{"formula": "InFeB2O6", "sg": "R-3", "case": "uniaxial [11-20] strain of -2%", "xc": "r²SCAN+rVV10", "remark": "not the ground state", "theoretical electronic band gap [eV]": 1.61}